First-principles data

1. gas-phase reaction W(CO)5(SMe2) → W(CO)5 + Me2S: ωB97M-V//PBE0-D3(BJ) (remark: this method missed its lab check) DH_298 (bond dissociation enthalpy) 153.5 kJ mol⁻¹, reaction free energy at 298 K and 1 bar 104 kJ mol⁻¹, reaction free energy at 500 K and 1 bar 69 kJ mol⁻¹, reaction free energy at 700 K and 1 bar 34 kJ mol⁻¹
2. gas-phase dissociative ionization e⁻ + InH(OiPr) → In(OiPr) + H⁺ + 2 e⁻: PBE0-D3(BJ)//ωB97X-D3(BJ) (remark: not checked against measurements) thermochemical reaction threshold ΔE(0 K) 14.52 eV
3. H2O2 adsorbed on 4H-SiC(0001), with one H on each top Si atom, coverage 1.02 per nm², intact: r2SCAN+rVV10 (remark: not checked against measurements; at best metastable, as a reacted form is lower in r2SCAN+rVV10) binding energy to the surface (negative if bound) -0.17 eV
4. amorphous In-Ga-Zn oxide (In:Ga:Zn = 1:1:4), O atom (bonded to 1 In, 1 Ga and 1 Zn; to 1 In, 1 Ga and 2 Zn without the defect; 2.32 Å from the defect) at an O vacancy (charge +2; the missing O was bonded to 2 Ga and 1 Zn; nearest metals Zn at 2.6 Å, Ga at 3.0 Å, Zn at 3.1 Å, Ga at 3.1 Å and In at 3.1 Å): r2SCAN (remark: such values missed their lab check; a learned potential made the glass; includes a lasting rearrangement of the glass) ¹⁷O C_Q 4.51 MHz, asymmetry parameter of the nuclear quadrupole interaction 0.45
5. O vacancy adjacent to the Si(001)/SiO2 interface in model 3, 5.6 Å into a-SiO2 from interface 1, 2 Si neighbors (EF = E_VBM of Si, μ set by O2 molecules): HSE06 (remark: one site in one model; not converged with the cell's size; not checked against measurements) formation energy for a defect charge of +1 7.57 eV
6. Sc-substituted wurtzite GaN (37.5% cation-site substitution), cell and ions relaxed to zero stress, single Ga30Sc18N48 SQS cell: r2SCAN+rVV10 (remark: not checked against measurements) ε11^S (static, ⊥ c) 10.75, ε∥(0) for E ∥ c at fixed strain 13.47
7. bulk cubic P-43m ZrO2: one-shot HSE06 on r2SCAN+rVV10 orbitals and geometries (remark: not checked against measurements) excess energy over the monoclinic bulk crystal (space group P21/c) 126.6 meV per cation
8. gaseous Zn(OH), name: hydroxozinc: r2SCAN-D4//ωB97X-D3(BJ) (remark: not checked against measurements) vertical ionisation energy (VIE) 8.93 eV, adiabatic ionisation energy 8.86 eV, EA (vertical) 1.38 eV, adiabatic electron affinity EA_ad 1.47 eV, anion vertical electron detachment energy (VEDE) 1.59 eV
9. strontium-doped tetragonal ZrO2 (space group P42/nmc) with Sr on 3.12% of its cation sites and compensating vacancies on 1.56% of its O sites, film constrained in plane to the (111) net of the polar phase, biaxially strained by 0%, own lowest-energy orientation, alloy modeled by one Zr31SrO63 SQS: r2SCAN+rVV10 crystallographic density 6.000 g/cm3, effective infrared-active mode frequency 204 cm^-1
10. amorphous indium gallium zinc oxide with an atomic ratio of In:Ga:Zn = 1:3:6, Zn atom (bonded to 4 O; to 5 O without the defect; 2.31 Å from the defect) at an O vacancy (charge 0; the missing O was bonded to 2 Ga and 1 Zn; nearest metals Ga at 1.3 Å, Ga at 1.7 Å, Zn at 2.3 Å, Ga at 3.1 Å and Zn at 3.1 Å): r2SCAN (remark: not checked against measurements; a learned potential made the glass; with the core hole its sign may differ) initial-state contribution to the Zn 1s binding energy shift from the average over Zn atoms in the defect-free film 0.51 eV, initial-state zinc 1s core-electron binding energy minus that of the same atom without the defect 0.41 eV
11. gaseous n-C4F9, name: nonafluorobutyl radical: ωB97X-D3(BJ) ZPE correction 1.359 eV
12. gaseous TaCl4(OPh), name: tetrachloro(phenoxo)tantalum: PBE0-D3(BJ)//ωB97X-D3(BJ) (remark: not checked against measurements) vertical ionisation energy (VIE) 8.89 eV, adiabatic ionisation energy 8.32 eV, EA (vertical) 1.58 eV, adiabatic electron affinity EA_ad 2.15 eV, anion vertical electron detachment energy (VEDE) 2.51 eV